Computed values

Formula; Space group; System; Theory; Remark; Result
AgAu3Pd; P3m1, no. 156; -; GGA-PBE; -; average DOS within approximately ±0.2 eV of the Fermi level 0.334 states/eV per atom
aluminium phosphate (AlPO4); P2_1, no. 4; +3% biaxial strain in the (010) plane, other dimensions held; DFT-LDA; -; "strain energy per atom 4.117 meV per atom; avg. in-plane stress (+ = tension) 1.486 GPa"
Pb2CGe; P3m1, no. 156; -; DFT-LDA; doubtful: it includes the strain energy of another functional's geometry; formation energy per atom 1.09 eV/atom
InAlBi2; R-3m; -; MACE-MPA-0 (machine-learned potential); -; "single-crystal elastic constant C44 25.31 GPa; Poisson's ratio νH in the Hill approximation 0.375; polycrystalline P-wave velocity 2.680 km/s; polycrystalline transverse sound velocity 1.200 km/s; ΘD (elastic) 131.2 K"